Compound & Space group & Theory & Result \\
\hline
orthorhombic Ti$_{12}$TaSn$_3$ & Pmmm & r2SCAN & plasma frequency 2.01 eV; rms Fermi velocity 1.71 ×10⁵ m/s; resistivity times mean free path 23.1 ×10⁻¹⁶ Ω m²; lowest plasma frequency 1.65 eV; highest plasma frequency 2.37 eV; resistivity times mean free path along best axis 17.6 ×10⁻¹⁶ Ω m² \\
orthorhombic MgNiIn & Fddd & r2SCAN & elastic constant (C11) 167 GPa; elastic constant (C12) 66.3 GPa; elastic constant (C13) 49.6 GPa; elastic constant (C22) 151 GPa; elastic constant (C23) 39.8 GPa; elastic constant (C33) 160 GPa \\